Calculated properties

DFT (PBEsol) gives ordered In$_{0.2}$Al$_{0.8}$As$_{0.6}$Sb$_{0.4}$ [Cm] a calculated max. energy gap near E$_{F}$ of 0.948 eV and a calculated E$_{LUMO}$ − E$_{HOMO}$ of 0.948 eV.
HSEsol predicts that the (110) surface of eta-Mn3N2 [I4/mmm] (7.9 Å film) (remark: not the ground state) has a work function of 3.47 eV.
DFT (PBEsol) predicts that Mg$_{Cu}$[0] (next to 4 Cu, 4 Mg and 4 Pd) in intermetallic Mg$_{2}$Pd$_{3}$Cu$_{3}$ [Pmmm] (32-atom supercell, referenced to the pure elements) has an energy of formation of -0.23 eV.
PET-OMat-S (machine-learned potential) gives hafnium platinum silicide (HfPtSi$_{2}$) [Pmn2$_{1}$] a formation energy from the elements of -0.62 eV atom⁻¹.
r2SCAN meta-GGA predicts that an isolated sheet of TaW$_{2}$S$_{3}$Se$_{3}$ [Cm] (thickness of 2 layers) has an average DOS within approximately ±0.2 eV of the Fermi level of 0.318 states/eV per atom.
DFT (PBEsol) gives the (100) facet of nickel disulfide [Pnnm] (film thickness 18.1 Å) a specific surface energy of 0.68 J m⁻².
r2SCAN meta-GGA gives a (010)-cut slab of ScAsTe (roughly 8 angstroms thick, using the ordered phase's crystallographic axes) a valence band maximum below the vacuum level of 4.86 eV.
r2SCAN meta-GGA gives ordered Ta$_{0.25}$Nb$_{0.75}$As$_{0.5}$P$_{0.5}$ [Cm] an a of 12.07 Å, a b lattice parameter of 3.391 Å, a unit-cell edge length c of 6.796 Å, a density of 8.346 g/cm³, an avg. NN distance r$_{NN}$ of 2.554 Å and a β angle of the conventional unit cell of 106.2 deg.